Simulation summary

Crystal & Symmetry & System & Method & Remark & Result \\
\hline
Pt3PdTe8 & R-3m & - & r²SCAN+rVV10 & - & mean density of states in a window of roughly ±0.4 eV centred on E_F 0.324 states/eV per atom \\
ordered Sn₀.₅Si₀.₅As & I-42d & - & PET-OMAD-S (machine-learned potential) & - & average volume per atom 23.9 Å3/atom \\
AuAlSe2 & I-42d & - & MACE-MPA-0 (machine-learned potential) & - & average volume per atom 24.9 Å3/atom \\
NbLi₃S₂Se₂ & Cmm2 & -0.8% (100) biaxial strain & r²SCANh & - & theoretical electronic band gap 3.43 eV \\
C4H9NO4Se & Pc & -0.8% biaxial strain in the (001) plane & r²SCAN+D3(BJ) & - & average volume per atom 9.6 Å3/atom \\
NaCl-type terbium monotelluride & - & +1% (110) biaxial strain & PBEsol & doubtful: the cells may be in different spin or electronic states, so their differences needn't come from the stated change & net spin moment 2.80 μ_B/atom \\
Mg-Y-Ag compound MgY₂Ag & Fm-3m & - & r²SCAN & - & average volume per atom 25.6 Å3/atom \\
BAlN₂ & Pca2₁ & +1.5% (001) biaxial strain & TPSS & - & theoretical minimum direct band gap 4.311 eV \\
Co-Pb-Al compound Co₃Pb₂Al & I4/mmm & - & PET-OMat-S (machine-learned potential) & - & average volume per atom 15.9 Å3/atom \\
gold(III) bromide & P2₁/c & - & HSE06+D3(BJ) & - & theoretical minimum direct band gap 1.668 eV; hole eff. mass (directional harmonic avg.) 2.315 mₑ \\
KLuO2 & P63/mmc & - & MACE-MPA-0 (machine-learned potential) & without LO-TO splitting & highest Γ-point phonon frequency 518 cm^-1 \\
Sr4Ru2CoNiSi4 & P1 & - & optPBE-vdW & - & mean density of states in a window of roughly ±0.4 eV centred on E_F 0.623 states/eV per atom \\
Mg3Hg3Se4Te2 & P3m1 & - & PBEsol & without LO-TO splitting & highest Γ-point phonon frequency 304 cm^-1 \\
Ti-Pd-Ni-Ga compound Ti₂PdNiGa₄ & Amm2 & - & MGGAC & - & theoretical electronic band gap 0.00 eV \\
barium aluminum oxide (Ba₃Al₂O₆) & I4/mmm & - & SevenNet-0 (machine-learned potential) & without LO-TO splitting & highest Γ-point phonon frequency 657 cm^-1 \\
In-Pt-Au compound In₃PtAu₂ & P4/mmm & - & LDA & - & elastic stiffness constant C33 169.2 GPa; elastic stiffness constant C44 34.15 GPa; VRH Poisson's ratio 0.428; longitudinal wave velocity of the polycrystalline aggregate 3.378 km/s; polycrystalline transverse sound velocity 1.199 km/s; Debye temperature (elastic) 153.2 K \\